Computed values

mBEEF gives SrPbCd2O2S2 (P3m1, trigonal) an average electron effective mass of 0.34 m_e.

DFT-LDA predicts that HgGaAlS3Se (P1) has an average electron effective mass of 0.18 m_e.

DFT (PBEsol) predicts that ordered GaAlSTe0.5Se1.5 (P1, triclinic) has an average electron effective mass of 0.23 m_e.

SOGGA predicts that ordered Ga0.4Al0.6P0.4Sb0.6 (R3m, rhombohedral) has an average electron effective mass of 0.19 m_e.

DFT (PBEsol) gives In6P5As (P-4m2, tetragonal) an average electron effective mass of 0.03 m_e.

SCAN+rVV10 gives K2RhO2F (P-3m1) (remark: doubtful) an average electron effective mass of 3.34 m_e.

r2SCAN+D3(BJ) gives LaFBrI (R3m) (remark: doubtful) an average electron effective mass of 3.36 m_e.

DFT (PBEsol) predicts that Ag2ZnSiS2Se2 (Fmm2) has an average electron effective mass of 0.12 m_e.

HSE06+D3(BJ) gives CaAs2S4 (R-3m, rhombohedral) an average electron effective mass of 0.28 m_e.

r2SCAN meta-GGA predicts that Al4BAs5 (R3m, rhombohedral) has an average electron effective mass of 0.12 m_e.

HSE06+D3(BJ) gives ordered AlSeBr0.25Cl0.25I0.5 (P1, triclinic) (remark: doubtful) an average electron effective mass of 0.39 m_e.

r2SCAN meta-GGA gives InGaSe3 (Cc, monoclinic) an average electron effective mass of 0.16 m_e.

DFT (PBEsol) predicts that LaMgAsO (P4/nmm) has an average electron effective mass of 0.37 m_e.

HSE06 hybrid DFT predicts that MgCdZnTeO6 (R3) has an average electron effective mass of 0.29 m_e.

r2SCAN meta-GGA predicts that ordered Na3InAs1.5P0.5 (Cm, monoclinic) has an average electron effective mass of 0.12 m_e.

r2SCAN meta-GGA gives In3P2As (P63mc, hexagonal) an average electron effective mass of 0.05 m_e.

DFT (PBEsol) gives ordered ZrTa0.5Nb2.5Se6 (P1, triclinic) an average electron effective mass of 0.73 m_e.

GAM gives ordered RbBr0.75I0.25 (Cmmm, orthorhombic) an average electron effective mass of 0.36 m_e.

r2SCAN meta-GGA predicts that Hg2CdZnTe4 (I-4) has an average electron effective mass of 0.04 m_e.

DFT (PBEsol) predicts that NaBaBi (P4/nmm) (remark: doubtful: the gap is so narrow that the bands may be inverted) has an average electron effective mass of 0.07 m_e.

EV93 predicts that Cs3RbHFBr2 (Pm, monoclinic) has an average electron effective mass of 0.77 m_e.

r2SCAN meta-GGA predicts that ordered Sn0.25Ge0.75S2 (P1, triclinic) has an average electron effective mass of 0.53 m_e.

r2SCAN+D3(BJ)-ATM predicts that RbScTeSe (P1, triclinic) (remark: doubtful) has an average electron effective mass of 0.68 m_e.

GAM gives Na2InNbO4 (I-42m) (remark: doubtful: it relaxed to a cell whose proportions differ from the given one's by over 8%) an average electron effective mass of 0.69 m_e.

GFN1-xTB (tight binding) predicts that ZrSi3C4 (P-4m2, tetragonal) has an average electron effective mass of 0.83 m_e.

AM05 predicts that SrAl2Te4 (Cccm, orthorhombic) has an average electron effective mass of 0.32 m_e.

rVV10 predicts that PbZnS2 (Pmn21) (remark: doubtful: the gap is so narrow that the bands may be inverted) has an average electron effective mass of 0.27 m_e.

r2SCAN meta-GGA predicts that ordered Zn0.5Cd0.25Hg0.25S0.75Se0.25 (Amm2, orthorhombic) has an average electron effective mass of 0.12 m_e.

rVV10 gives I3BrCl4 (Pm, monoclinic) (remark: doubtful) an average electron effective mass of 2.47 m_e.

HSE06 hybrid DFT predicts that ordered Ge0.6Sn0.4Se0.2Te0.8 (I4mm, tetragonal) (remark: doubtful: the gap is so narrow that the bands may be inverted) has an average electron effective mass of 0.18 m_e.

DFT (PBEsol) gives Mg5VO6 (C2/m) an average electron effective mass of 0.35 m_e.

r2SCAN meta-GGA predicts that PdAl2F6 (Fm-3m, cubic) has an average electron effective mass of 1.52 m_e.